When Ni2Pd3 (space group C2/m) is calculated with r2SCAN meta-GGA, the net spin moment is 0.55 μB/atom. We ran r2SCAN meta-GGA on rhombohedral HfMn4Nb (space group R3m) and found that its D_calc is 8.86 g/cm³, its decomposition energy (negative if stable) is 49 meV per atom, its atomization energy per atom is 4.36 eV atom⁻¹ and its electronic DOS g(EF) is 0.65 per eV per atom. We ran r2SCAN meta-GGA on orthorhombic B5Fe3Mn (space group Cmcm) and found that its net spin moment is 0.00 μB/atom. We ran r²SCAN+rVV10 on RuSi2O7 (space group P21/c) and found that its formation energy per atom is -2.15 eV atom⁻¹. We ran r²SCAN+rVV10 on orthorhombic Cd3Pr2Sb4 (space group Cmc2_1) and found that its formation energy per atom is -0.67 eV atom⁻¹. We ran r2SCAN meta-GGA on hexagonal AgF2Na (space group P6_3/mmc) and found that its formation energy per atom is -2.06 eV atom⁻¹. We ran DFT (PBEsol) on tetragonal Cr2Nb16O14TiV (space group P4/mmm) and found that its net spin moment is 0.00 μB/atom. We ran r²SCAN+DMFT at 600 K, paramagnetic on orthorhombic Ba3Nb16O23 (space group Cmmm) and found that its m*/m_DFT from DMFT is 1.09, its instantaneous local moment (DFT+DMFT) is 1.54 μB, its long-time local moment from DMFT is 0.08 μB and its charge gap of the paramagnetic DMFT solution is 0.0 eV.